First-principles data

Within DD-PBE0 on HSE06 geometries, a Cl–vacancy defect pair (Cl_O–V_O) in monoclinic zirconium dioxide (charge 0, spin 1/2, on the O site with 3 Zr at a mean 2.09 Å and the O site with 3 Zr at a mean 2.09 Å, about C1 symmetry, nucleus: Zr with 6 O at 2.03 to 2.32 Å, 4.01 Å from the atom with the most spin) (remark: hardly checked against measurements for such a metal; the orbital term is left out, and may be large; the isotropic part lacks core polarization) is found to have an anisotropic component (A∥ − A_iso)/2 of the ⁹¹Zr hyperfine tensor of 1.66 MHz.